Crystal; Space group; Case; Method; Remark; Result
AlCu3Ag3; R3m, #160; substitutional In on the Ag site (site 3 of 3), 1 in 12; r2SCAN+SOC; -; DOS near EF (about ±0.4 eV) 0.276 states/eV per atom
Cr; Pm-3n; Be substituting for Cr (12-fold site), 1 in 32; DFT (PBEsol); -; DOS near EF (about ±0.4 eV) 0.842 states/eV per atom
GeSi3C3Sn; Pm, #6; substitutional Bi on the Sn site, 1 in 4; DFT (PBEsol); -; DOS near EF (about ±0.4 eV) 0.101 states/eV per atom
MgIrGe; P-62m; Ga substituting for Ge (next to 3 Ir and 6 Mg), 1 in 9; TPSS; -; DOS near EF (about ±0.4 eV) 0.328 states/eV per atom
Ni3RuV4Zr4; Amm2, #38; neutral Ru on the Zr site (next to 6 Ni, 1 Ru, 5 V and 4 Zr), 36-atom cell; HSE06 hybrid DFT; -; DOS near EF (about ±0.4 eV) 0.713 states/eV per atom
Mn2CrC; Cmcm, #63; neutral vacancy on the Mn sublattice, 24-atom cell; mTASK; -; DOS near EF (about ±0.4 eV) 0.858 states/eV per atom
Pt2B; P63/mmc, #194; substitutional Pd on the Pt site, 1 in 16; DFT (PBEsol); -; DOS near EF (about ±0.4 eV) 0.489 states/eV per atom
NiPtFe2N; P4/mmm, #123; substitutional Cd on the Ni site, 1 in 6; DFT (PBEsol); -; "DOS near EF (about ±0.4 eV) 0.829 states/eV per atom; spin polarization near the Fermi level -54.75 %; total spin moment per cell 34.77 μ_B; largest local magnetic moment (spin contribution) 2.446 μ_B"
Cu3SbS4; Pmn21; Mg substituting for Cu (site 1 of 2), 1 in 12; DFT (PBEsol); -; DOS near EF (about ±0.4 eV) 0.367 states/eV per atom
FeZr2Sc; P4mm, #99; substitutional Ta on the Zr site (13-fold site), 1 in 16; HISS; -; DOS near EF (about ±0.4 eV) 0.471 states/eV per atom
RhIr3La2Ge4; P-4m2, #115; -; rev-vdW-DF2; -; DOS near EF (about ±0.4 eV) 0.558 states/eV per atom
Os2GdSi2; I4/mmm, #139; -; HSE06 hybrid DFT; -; "DOS near EF (about ±0.4 eV) 0.377 states/eV per atom; spin polarization near the Fermi level -3.15 %; largest local magnetic moment (spin contribution) 7.147 μ_B"
Sn2AgLa5; I4/mmm, #139; neutral La on the Ag site, 32-atom cell; DFT (PBEsol); -; DOS near EF (about ±0.4 eV) 1.076 states/eV per atom
AuCu3-type Tl3U; -; substitutional Y on the U site, 1 in 8; MVS; -; "DOS near EF (about ±0.4 eV) 0.461 states/eV per atom; spin polarization near the Fermi level 2.98 %; total spin moment per cell 2.569 μ_B; largest local magnetic moment (spin contribution) 2.821 μ_B"
PtPdCo4Ni2; Pm, #6; -; HSE12s; -; "DOS near EF (about ±0.4 eV) 0.260 states/eV per atom; spin polarization near the Fermi level 6.56 %; largest local magnetic moment (spin contribution) 2.358 μ_B"
Ta5Si3N; P63/mcm; neutral Ta vacancy (17-fold site), 36-atom cell; HISS; -; DOS near EF (about ±0.4 eV) 0.310 states/eV per atom
WTiSi2C4; P3m1; Sn substituting for Si (site 2 of 2), 5.56% Sn; r2SCAN meta-GGA; doubtful: the cells may differ in a second way, such as a distortion that only some of them made, so their differences needn't come from the stated change; DOS near EF (about ±0.4 eV) 0.223 states/eV per atom
Y6As5Bi; C2/m; neutral O interstitial, 36-atom cell; r2SCAN meta-GGA; -; DOS near EF (about ±0.4 eV) 0.095 states/eV per atom
Al16Ir7Ti6; Fm-3m, #225; substitutional Mn on the Ir site (site 1 of 2), 1 in 7; HSE06 hybrid DFT; -; "DOS near EF (about ±0.4 eV) 0.298 states/eV per atom; spin polarization near the Fermi level -27.70 %; total spin moment per cell 4.344 μ_B; largest local magnetic moment (spin contribution) 3.795 μ_B"
4Hb-TaS2; -; -; DFT (PBEsol); -; DOS near EF (about ±0.4 eV) 0.515 states/eV per atom
Mg2AgAuO4; Cmmm; -; MS0; -; "DOS near EF (about ±0.4 eV) 0.280 states/eV per atom; mixing enthalpy with respect to Cmmm MgAgO2 and Cmmm MgAuO2 7.012 meV atom⁻¹"
GaPdO2; P63/mmc, #194; substitutional Si on the Ga site, 12.5% Si; r2SCAN meta-GGA; -; DOS near EF (about ±0.4 eV) 0.206 states/eV per atom
La6NSe3S2; C2/m, #12; neutral vacancy on the La sublattice (site 2 of 2), 36-atom cell; DFT-LDA; -; DOS near EF (about ±0.4 eV) 0.370 states/eV per atom
Nb3WCN3; P3m1; B substituting for N (site 1 of 3), 1 in 12; SOGGA; -; DOS near EF (about ±0.4 eV) 0.257 states/eV per atom
CrNb2Ta3C6; P3m1, #156; -; r2SCAN meta-GGA; -; "DOS near EF (about ±0.4 eV) 0.308 states/eV per atom; spin polarization near the Fermi level -2.48 %; largest local magnetic moment (spin contribution) 2.285 μ_B"
Pb2Sn2ZnNi2; Cm, #8; -; HSE06 hybrid DFT; -; "DOS near EF (about ±0.4 eV) 0.336 states/eV per atom; mixing enthalpy with respect to R-3m Ni2ZnSn4 and R-3m Ni2ZnPb4 21.84 meV atom⁻¹"
Ga4CoRu3La2; C222, #21; -; HSE12s; doubtful: the average over energy may be far from the value at the Fermi level itself, and can even change the other way; DOS near EF (about ±0.4 eV) 0.354 states/eV per atom
CuNb4Si; P4/mcc, #124; substitutional Pd on the Cu site, 1 in 8; r2SCAN meta-GGA; -; DOS near EF (about ±0.4 eV) 0.831 states/eV per atom
Ca2Ni12P7; P-6; -; HSE03; -; DOS near EF (about ±0.4 eV) 0.419 states/eV per atom
Ir2Nb; P-1, #2; -; DFT (PBEsol); -; DOS near EF (about ±0.4 eV) 0.731 states/eV per atom
ordered Hf0.5Zr0.5Ag; P4mm, #99; -; HSE12; -; "DOS near EF (about ±0.4 eV) 0.407 states/eV per atom; Voigt–Reuss–Hill shear modulus 56.41 GPa; aggregate Young's modulus Y (VRH) 145.9 GPa; elastic modulus C11 169.0 GPa; elastic modulus C12 92.86 GPa; elastic modulus C13 95.45 GPa"
Ca3ZrPd4; P4/mmm; Nb substituting for Zr, 1 in 4; DFT (PBEsol); -; DOS near EF (about ±0.4 eV) 0.510 states/eV per atom